FeCo$_{5}$Al$_{4}$ (P4/mmm) by r2SCAN → energy of formation -0.5 eV/atom
Sr$_{2}$RhPt$_{3}$Sb$_{4}$ (P-4m2) by r2SCAN → electrons per atom (filled shells, Sb 5p) 3.6, band centre from the Fermi level (filled shells, Sb 5p) -3.91 eV